Computed values

- YGe2NbO8 (space group I-4m2): r²SCAN E$_{f}$ -2.52 eV per atom
- YVOSe2 (space group C2/m): r²SCAN saturation magnetization 0.26 T, degree of spin polarisation at the Fermi energy 49 %